DFT results

complexation reaction [PtCl4(H2O)2] + Cl⁻ ⇌ [PtCl5(H2O)]⁻ + H2O in aqueous solution; r2SCAN-D4/SMD//B3LYP-D4 with no outer waters (remark: the same calculation in ωB97M-V/SMD missed its lab check; the method's mean absolute error on like measurements is 8.8 log units); common logarithm of the equilibrium binding constant at 25 °C 13.4